Calculated properties

Calculations on the point defect Si_C (site 1 of 2) in Hf₈C₄N (R3̄m, no. 166) (1 in every 8 substituted) with vdW-DF3-opt1 yield a D(E) averaged from about 0.4 eV below to about 0.4 eV above EF of 0.383 states/eV per atom.

Calculations on the point defect B_C in RhTi₂C (R3̄m, no. 166) (1 in every 7 substituted) with PBEsol yield a D(E) averaged from about 0.4 eV below to about 0.4 eV above EF of 0.682 states/eV per atom.

With r2SCAN, we obtain for the point defect Si_Ge (q = 0) in Sn₂GeSi (Ama2, no. 40) (supercell size: 32 atoms) a D(E) averaged from about 0.4 eV below to about 0.4 eV above EF of 0.097 states/eV per atom.

Calculations on In₂Ba₄O (I4₁/amd, no. 141) with BEEF-vdW yield a D(E) averaged from about 0.4 eV below to about 0.4 eV above EF of 0.393 states/eV per atom.

With HISS, we obtain for a neutral In-on-Ag antisite in Au2AgIn2Sn (P-4m2) (24-atom cell) (remark: doubtful) a D(E) averaged from about 0.4 eV below to about 0.4 eV above EF of 0.275 states/eV per atom.

Calculations on the point defect Hf_Ga (q = 0) (site 3 of 3) in Ga₂Hf (Cmmm, no. 65) (supercell size: 36 atoms) with PBEsol yield a D(E) averaged from about 0.4 eV below to about 0.4 eV above EF of 0.403 states/eV per atom.

Calculations on Al substituting for Fe in FePt4 (R-3m) (1 in 7) with r2SCAN yield a D(E) averaged from about 0.4 eV below to about 0.4 eV above EF of 0.941 states/eV per atom, a spin polarization near EF of -9.03 %, a total spin magnetic moment of the cell of 23.5 Bohr magnetons and a largest single-site spin moment (m_max) of 3.172 Bohr magnetons.

With PBEsol, we obtain for MoCrNb (Imma, no. 74) a D(E) averaged from about 0.4 eV below to about 0.4 eV above EF of 1.141 states/eV per atom, a highest zone-center phonon frequency of the computed cell of 388.5 cm⁻¹ and a formation energy referenced to the Fd3̄m phases of NbCr₂ and NbMo₂ of 27.54 meV/atom.

Calculations on the point defect N_S (site 2 of 6) in SnMo₃S₆Se₂ (P3m1, no. 156) (1 in every 18 substituted) with r²SCAN+rVV10 yield a D(E) averaged from about 0.4 eV below to about 0.4 eV above EF of 0.094 states/eV per atom.

Calculations on Cd substituting for Al (site 2 of 2) in NbPt12Al3 (P4/mmm) (1 in 6) with PBEsol yield a D(E) averaged from about 0.4 eV below to about 0.4 eV above EF of 0.497 states/eV per atom.

With r²SCAN+SOC, we obtain for Ta₁₂SbAs₁₇P₆ (Cm, no. 8) a D(E) averaged from about 0.4 eV below to about 0.4 eV above EF of 0.125 states/eV per atom.

Calculations on MgSc5Se6 (C2/m) with r²SCAN+rVV10 yield a D(E) averaged from about 0.4 eV below to about 0.4 eV above EF of 0.532 states/eV per atom.